DFT results

TaSn2S4Se2 (space group P-3m1), Pb substituting for Sn, 1 in 8 by rVV10 -> density of states within about 0.4 eV of the Fermi energy 0.341 states/eV per atom